First-principles data

- trigonal La3O8 [P-31m]: vdW-DF-cx+U+SOC electronic DOS in a window of about ±0.4 eV centered on the Fermi energy 1.613 states/eV per atom
- tetragonal MnPd5Ga [P4/mmm]: GGA-PBEsol electronic DOS in a window of about ±0.4 eV centered on the Fermi energy 0.776 states/eV per atom, spin polarization P close to the Fermi level 7.85 %, maximum local spin moment 3.847 μB
- Ti5Si3 [P63/mcm], Hf substituting for Ti (8-fold site), 1 in 30: r2SCAN+SOC electronic DOS in a window of about ±0.4 eV centered on the Fermi energy 0.641 states/eV per atom
- cubic Mg7In [Fm-3m], Sn incorporated on the In sublattice, 1 in every 8 substituted: r2SCAN+SOC electronic DOS in a window of about ±0.4 eV centered on the Fermi energy 0.379 states/eV per atom